{"formula": "NiSi2", "sg": "Fm-3m, cubic", "case": "uniaxial [110] strain of +3%", "xc": "MACE-MPA-0 (machine-learned potential)", "E_strain [meV atom⁻¹]": 5.057, "stress along the uniaxial loading direction (positive for tension) [GPa]": 4.014}
{"formula": "HfZnO3", "sg": "R3c, rhombohedral", "case": "[1-100] axis strained by +1.5%, remaining dimensions unchanged", "xc": "GGA-PBEsol", "E_strain [meV atom⁻¹]": 2.393, "stress along the uniaxial loading direction (positive for tension) [GPa]": 4.408}
{"formula": "L12 Pt3Cr", "sg": "Pm-3m, cubic", "case": "-0.75% (001) biaxial strain", "xc": "PET-OMat-S (machine-learned potential)", "E_strain [meV atom⁻¹]": 1.410, "average of the two in-plane principal stresses (tension taken as positive) [GPa]": -2.067}
{"formula": "PbCa3F8", "sg": "Pm-3m, cubic", "case": "+1.6% (001) biaxial strain", "xc": "r²SCAN", "E_strain [meV atom⁻¹]": 3.762, "average of the two in-plane principal stresses (tension taken as positive) [GPa]": 2.575}
{"formula": "NbCuO3", "sg": "C2/m, monoclinic", "case": "+0.8% (001) biaxial strain", "xc": "r²SCAN", "E_strain [meV atom⁻¹]": 0.554, "average of the two in-plane principal stresses (tension taken as positive) [GPa]": 0.796}
{"formula": "Sn2AuSb", "sg": "R-3m, rhombohedral", "case": "+3% (0001) biaxial strain", "xc": "PET-OMAD-S (machine-learned potential)", "E_strain [meV atom⁻¹]": 6.591, "average of the two in-plane principal stresses (tension taken as positive) [GPa]": 1.232}
{"formula": "Cs2Pd2PtSe4", "sg": "Fmmm", "case": "-0.75% biaxial strain in the (010) plane", "xc": "GGA-PBEsol", "E_strain [meV atom⁻¹]": 0.310, "average of the two in-plane principal stresses (tension taken as positive) [GPa]": -0.228}
{"formula": "NbGaBa2O6", "sg": "Fm-3m, cubic", "case": "+3% (111) biaxial strain", "xc": "r2SCAN+D3(BJ)-ATM", "E_strain [meV atom⁻¹]": 25.61, "average of the two in-plane principal stresses (tension taken as positive) [GPa]": 10.02}
{"formula": "MgBa2F6", "sg": "I4/mmm, tetragonal", "case": "+1.5% (001) biaxial strain", "xc": "PBEsol+D3", "E_strain [meV atom⁻¹]": 2.414, "average of the two in-plane principal stresses (tension taken as positive) [GPa]": 1.679}
{"formula": "Mg2SO", "sg": "Cmmm, orthorhombic", "case": "sheared by +5.4% between the [010] and [100] axes", "xc": "r²SCAN", "E_strain [meV atom⁻¹]": 2.448, "shear stress [GPa]": 0.846}
{"formula": "AuNaRb3ICl2", "sg": "Pm, monoclinic", "case": "sheared by +2.25% between the [100] and [010] axes", "xc": "GGA-PBEsol", "E_strain [meV atom⁻¹]": 0.333, "shear stress [GPa]": 0.132}
{"formula": "ordered Sc0.25Ga0.25Al0.5N", "sg": "P3m1, trigonal", "case": "uniaxial [0001] strain of -0.5%", "xc": "mBEEF", "E_strain [meV atom⁻¹]": 0.287, "stress along the uniaxial loading direction (positive for tension) [GPa]": -1.258}
{"formula": "Al2MgGeN4", "sg": "I-42m, tetragonal", "case": "+1.5% (100) biaxial strain", "xc": "AM05", "E_strain [meV atom⁻¹]": 3.710, "average of the two in-plane principal stresses (tension taken as positive) [GPa]": 3.488}
{"formula": "Cu2O", "sg": "Pn-3m, cubic", "case": "[110] axis strained by +3%, remaining dimensions unchanged", "xc": "MS0", "E_strain [meV atom⁻¹]": 3.948, "stress along the uniaxial loading direction (positive for tension) [GPa]": 4.709}
{"formula": "MgBaOPo", "sg": "P63mc, hexagonal", "case": "+1% (0001) biaxial strain", "xc": "r2SCAN+D4", "E_strain [meV atom⁻¹]": 1.578, "average of the two in-plane principal stresses (tension taken as positive) [GPa]": 0.871}
{"formula": "MgO2", "sg": "Pa-3, cubic", "case": "-2% (001) biaxial strain", "xc": "LDA", "E_strain [meV atom⁻¹]": 7.849, "average of the two in-plane principal stresses (tension taken as positive) [GPa]": -6.908}
{"formula": "Cu2SnCl6", "sg": "R3", "case": "-3% biaxial strain in the (0001) plane", "xc": "r2SCAN+D3(BJ)", "E_strain [meV atom⁻¹]": 9.584, "average of the two in-plane principal stresses (tension taken as positive) [GPa]": -2.419}
{"formula": "Pd2ScMg2", "sg": "C2/m, monoclinic", "case": "uniaxial [001] strain of +1.6%", "xc": "PET-OMAD-S (machine-learned potential)", "E_strain [meV atom⁻¹]": 0.186, "stress along the uniaxial loading direction (positive for tension) [GPa]": 0.122}
{"formula": "InNa3I2Cl4", "sg": "P-1, triclinic", "case": "+2% (001) biaxial strain", "xc": "PET-OMAD-S+D3(BJ) (machine-learned potential)", "E_strain [meV atom⁻¹]": 1.975, "average of the two in-plane principal stresses (tension taken as positive) [GPa]": 0.603}
{"formula": "Mo3S3Se2Te", "sg": "Cm, monoclinic", "case": "-0.75% (001) biaxial strain", "xc": "MACE-MPA-0+D3(BJ) (machine-learned potential)", "E_strain [meV atom⁻¹]": 1.699, "average of the two in-plane principal stresses (tension taken as positive) [GPa]": -1.869}
{"formula": "wurtzite BeTe", "case": "+1.5% (11-20) biaxial strain", "xc": "PET-OMat-S (machine-learned potential)", "E_strain [meV atom⁻¹]": 3.948, "average of the two in-plane principal stresses (tension taken as positive) [GPa]": 1.835}
{"formula": "Si", "sg": "C2/m, monoclinic", "case": "uniaxial [100] strain of +1%", "xc": "PET-OMat-S (machine-learned potential)", "E_strain [meV atom⁻¹]": 0.782, "stress along the uniaxial loading direction (positive for tension) [GPa]": 1.186}
{"formula": "B3 ZnO", "case": "(110)-plane biaxial strain: +1.6%, cell clamped out of plane", "xc": "MACE-MPA-0 (machine-learned potential)", "E_strain [meV atom⁻¹]": 5.614, "average of the two in-plane principal stresses (tension taken as positive) [GPa]": 4.359}
{"formula": "ordered Sn0.5Ge0.5S0.5Se0.5", "sg": "R3m, rhombohedral", "case": "+1.5% (0001) biaxial strain", "xc": "GGA-PBEsol", "E_strain [meV atom⁻¹]": 2.739, "average of the two in-plane principal stresses (tension taken as positive) [GPa]": 1.332}